Simulation summary

LAK on r2SCAN geometries predicts that F-43m ZnTe with [Al_Zn] = 1.1×10²¹ cm⁻³ (6.25% of Zn sites) (periodic dopant array, charge state q = 0, cell fixed to the undoped r2SCAN+rVV10 lattice, no SOC) (remark: not checked against measurements) has an electron–dopant coupling strength (RMS matrix element × cell volume, Δk = 1.03 Å⁻¹, 0.39 eV from the CB edge) of 36 eV Å³.
PBEsol ΔSCF on r2SCAN+rVV10 geometries predicts that a C atom (bonded to 3 H and Ga; C-Ga 1.99 Å) of intact adsorbed GaMe3 on amorphous HfO<sub>2</sub> bearing 6.7 fluorine atoms per square nanometer (at a coverage of 0.84/nm²) (remark: its lab check passed, but had no case like this; one small patch, and a learned potential made the glass; the surface is metastable, as it has a lower form) has a C 1s BE (vs. E<sub>vac</sub> of the adsorbate-free surface, one-point calibration to experiment) of 289.20 eV.
r²SCAN gives CoSi [P2<sub>1</sub>3] (B20 structure, [100] uniaxial tensile loading, lateral stresses relaxed to zero) an ε<sub>trans</sub> along [010] at ε<sub>axial</sub> = +15% of -3.5 %, an ε<sub>trans</sub> along [010] at ε<sub>axial</sub> = +17.5% of -3.9 %, an ε<sub>trans</sub> along [010] at ε<sub>axial</sub> = +20% of -4.3 %, an ε<sub>trans</sub> along [010] at ε<sub>axial</sub> = +22.5% of -4.7 %, an ε<sub>trans</sub> along [010] at ε<sub>axial</sub> = +25% of -5.1 % and an ε<sub>trans</sub> along [010] at ε<sub>axial</sub> = +27.5% of -5.4 %.
r²SCAN predicts that Au substituted at the Ta position in non-crystalline Ta<sub>39</sub>Al<sub>14</sub>N<sub>47</sub> (mean of the per-site values) (remark: not checked against measurements; a learned potential made the glass; some hops differ from the host atom's; some hops don't start from their lowest state; sites were chosen for an easy hop of the host's atom) has an attractive interaction energy with a neighbouring Ta vacancy (negative if repulsive) of -0.41 eV and an excess activation energy of vacancy-mediated hopping over Ta's own (hop barrier difference less vacancy binding) of -0.62 eV.
rev-vdW-DF2 on r2SCAN+rVV10 geometries gives the reaction Si-O + HF → Si-F + H-O of one molecule with one Si-O bond in non-crystalline La<sub>2</sub>Si<sub>2</sub>O<sub>7</sub> (at one 1.61 Å bond chosen for a low-energy saddle point, where the Si under attack has 4 O neighbours and the leaving O has 1 Si and 2 La, its other bonds lying at 121° and 125° to this one) (remark: not checked against measurements; a learned potential made the glass; other bonds change too; the search is unsure in glasses with a metal) an energy of the molecular precursor state relative to the gas-phase molecule plus the empty glass of -0.47 eV.
HSE gives C on Si's site near the interface of nitrided SiO2 on the polar faces of 4H-SiC (6.4 Å into the 4H-SiC from interface 2, the C face, (000-1), of 4H-SiC against nitrided SiO2, at a site bonded to 4 C) (remark: one site in one model) a net spin moment of the cell at charge 0 of 0.00 μ_B, a minimum bond length at the C atom (C–C bond), charge state 0 of 1.652 angstrom and a partial charge of the carbon atom from intrinsic atomic orbitals, charge state 0 of 0.10 e.
r²SCAN predicts that an In atom (bonded to 5 O; 3.68 Å from the defect) at interstitial H (charge -1; as a hydroxyl; nearest metals Zn at 2.5 Å, Zn at 2.5 Å, In at 2.7 Å, Ga at 2.7 Å and Zn at 3.2 Å) in amorphous oxide with a metal composition of In:Ga:Zn = 2:1:3 (remark: such values missed their lab check, which had only other elements; a learned potential made the glass; it may ionize in a larger cell; metals trap two of the electrons, and in HSE06 such forms are almost never as stable as charge +1) has a ¹¹⁵In C_Q of -145 MHz and a quadrupolar asymmetry of 0.78.
DFT-LDA gives Y/Cl co-substituted rutile TiO<sub>2</sub> (1 Ti-site Y and 1 O-site Cl per 16 f.u.) (stress-free Cm structure, most stable atomic arrangement found, ideal rutile cell setting (a ≤ b)) (remark: the same calculation in r2SCAN+rVV10 missed its lab check; the rutile cell can't hold a distortion that may lower it; the cell is polar, so this may be a frozen ferroelectric's response; its symmetry isn't settled; undoped rutile TiO2 comes out much too soft) a frequency of the soft mode polarized along a of -13 cm⁻¹, a polar soft-mode frequency ω<sub>SM</sub> along b of -13 cm⁻¹, a c-axis soft-mode frequency of 77 cm⁻¹, a soft-mode share of the a-axis lattice permittivity of 0.49, a soft-mode fraction of the ionic dielectric constant along b of 0.49 and a proportion of the ionic dielectric response along c arising from the soft phonon of 0.40.